Simulation summary

GFN1-xTB (tight binding) predicts that AlB$_{5}$N$_{6}$ [Cm, No. 8] (+2.4% biaxial strain in the (001) plane) has a calculated band gap of 3.2 eV. HSE06+D3(BJ) gives Sc3InGa2N6 [Cm] (+1.5% biaxial strain in the (001) plane) a calculated band gap of 2.5 eV.